crystal & space group & method & remark & result \\
\hline
NaLiSO$_{4}$ & I$\bar{4}$ & DFT-LDA & without LO-TO splitting & top optical phonon 1103 cm⁻¹ \\
Ni$_{3}$Ge & I4/mmm & GGA-PBEsol & - & density of states within about 0.2 eV of the Fermi level 0.673 states/eV per atom; mean Fermi velocity 3.604 10⁵ m/s; Drude plasma energy (mean over directions) 5.198 eV; Drude plasma energy (in the basal plane) 4.431 eV; Drude plasma energy (along c) 6.463 eV; resistivity times mean free path, ρλ (mean over directions) 8.557 10⁻¹⁶ Ω m² \\
Y$_{2}$Pt$_{3}$Si & R$\bar{3}$m & HSE12s & - & density of states within about 0.2 eV of the Fermi level 0.316 states/eV per atom \\
RhPt & P4/mmm & HISS & doubtful & mean Fermi velocity 4.855 10⁵ m/s \\